Computed values

crystal; space group; case; theory; remark; result
Hf4N; No. 221; -; WC; -; density of states N(E) averaged over approximately E_F ± 0.2 eV 0.855 states/eV per atom
HfNbSi2C4; P3m1; -; GGA-PBEsol; -; density of states N(E) averaged over approximately E_F ± 0.2 eV 0.380 states/eV per atom
Co2AgAl3; No. 123; -; vdW-DF2; -; "density of states N(E) averaged over approximately E_F ± 0.2 eV 0.508 states/eV per atom; directionally averaged bare plasma frequency 4.444 eV; in-plane Drude plasma frequency 4.078 eV; ħω_p,c 5.098 eV; direction-averaged ρλ 12.43 10⁻¹⁶ Ω m²; ρ_0λ within the basal plane 13.48 10⁻¹⁶ Ω m²"
Cr2FeAl; Pmmm; -; BLYP; doubtful: the run may have ended in a false, metastable or unconverged electronic or spin state; "density of states N(E) averaged over approximately E_F ± 0.2 eV 1.123 states/eV per atom; ⟨v_F⟩ 2.322 10⁵ m/s; maximum site-projected spin moment 0.000 μB"
Ge2Sn4SiC; Amm2; +1.6% uniaxial strain along [100]; r2SCAN+D3(BJ)-ATM; -; "density of states N(E) averaged over approximately E_F ± 0.2 eV 0.163 states/eV per atom; strain energy E_s 1.537 meV/atom; uniaxial normal stress (compression negative) 1.277 GPa"
CoSn2; No. 140; under uniaxial strain of +2.4% in the [100] direction, other dimensions fixed; GGA-PBEsol; -; "density of states N(E) averaged over approximately E_F ± 0.2 eV 0.494 states/eV per atom; strain energy E_s 6.882 meV/atom; uniaxial normal stress (compression negative) 5.062 GPa"
Sc2HfIr2; P-3m1; -; N12-SX; -; density of states N(E) averaged over approximately E_F ± 0.2 eV 0.475 states/eV per atom
LaSc2Ga2; No. 139; -; PBEsol+SOC; -; density of states N(E) averaged over approximately E_F ± 0.2 eV 0.892 states/eV per atom
bcc V; -; uniaxial strain ∥ [111]: +0.75%; HSE; doubtful: the average over energy may be far from the value at the Fermi level itself, and can even change the other way; density of states N(E) averaged over approximately E_F ± 0.2 eV 1.322 states/eV per atom
AlHfPd2; No. 123; -; HSE; -; "density of states N(E) averaged over approximately E_F ± 0.2 eV 0.551 states/eV per atom; ⟨v_F⟩ 5.795 10⁵ m/s"
TiTa2Nb5; No. 139; lattice fixed to that of TiTa2W5; r2SCAN+SOC; -; density of states N(E) averaged over approximately E_F ± 0.2 eV 1.350 states/eV per atom
CaSeS; No. 63; -; DFT-LDA; -; density of states N(E) averaged over approximately E_F ± 0.2 eV 0.147 states/eV per atom
ScSe; No. 187; -; r²SCAN; -; "density of states N(E) averaged over approximately E_F ± 0.2 eV 1.381 states/eV per atom; ⟨v_F⟩ 2.294 10⁵ m/s; G_VRH 57.70 GPa; Hill-averaged Young's modulus 141.7 GPa; elastic stiffness constant C11 140.8 GPa; elastic stiffness constant C12 52.10 GPa"
YNiB2; Amm2; -; OFR2; -; "density of states N(E) averaged over approximately E_F ± 0.2 eV 0.630 states/eV per atom; ⟨v_F⟩ 2.678 10⁵ m/s"
Rh2Ni2Mg3In; Fmmm; +3% biaxial strain in the (100) plane; GGA-PBEsol; -; "density of states N(E) averaged over approximately E_F ± 0.2 eV 0.305 states/eV per atom; strain energy E_s 13.97 meV/atom; half-trace of the in-plane stress tensor (compression negative) 5.082 GPa"
Ta4Au; No. 87; ε_biax = -1% in the (110) plane; HISS; -; "density of states N(E) averaged over approximately E_F ± 0.2 eV 0.645 states/eV per atom; strain energy E_s 2.824 meV/atom; half-trace of the in-plane stress tensor (compression negative) -2.680 GPa"
Ti2ZrVGe2; No. 115; ε_biax = -0.5% in the (001) plane; r2SCAN+rVV10; -; density of states N(E) averaged over approximately E_F ± 0.2 eV 0.844 states/eV per atom
Zr2SiAsTe2; No. 115; -; HSE06+D3(BJ); -; density of states N(E) averaged over approximately E_F ± 0.2 eV 0.202 states/eV per atom
AuGeBi; No. 156; -; WC; -; "density of states N(E) averaged over approximately E_F ± 0.2 eV 0.478 states/eV per atom; ⟨v_F⟩ 11.01 10⁵ m/s"
WZrS2Se2; No. 156; ε_biax = -0.8% in the (0001) plane; HSE; -; density of states N(E) averaged over approximately E_F ± 0.2 eV 0.181 states/eV per atom
MoP2; No. 12; ε_biax = +3% in the (001) plane; LDA (VWN); -; density of states N(E) averaged over approximately E_F ± 0.2 eV 0.337 states/eV per atom
Cu2O; No. 225; -; optB88-vdW; -; "density of states N(E) averaged over approximately E_F ± 0.2 eV 1.421 states/eV per atom; ⟨v_F⟩ 1.051 10⁵ m/s"
IrPt3Rh4; No. 166; pressure: 3 GPa; r2SCAN+SOC; -; density of states N(E) averaged over approximately E_F ± 0.2 eV 1.410 states/eV per atom
TiNb2Si2C5; No. 160; lattice fixed to that of HfNb2Si2C5; HISS; -; density of states N(E) averaged over approximately E_F ± 0.2 eV 0.264 states/eV per atom